{"formula": "wurtzite gallium nitride", "sg": "P6_3mc", "case": "In-vacancy pair (InGa–VGa), charge -2, spin 1/2, about Cs symmetry, nucleus: Ga with 4 N at 1.93 to 1.96 Å, 3.02 Å from the atom with the most spin", "xc": "r²SCAN on HSE06 geometries", "⁶⁹Ga quadrupole coupling constant [MHz]": -5.08, "Voronoi atomic spin population ρ [electrons]": -0.003}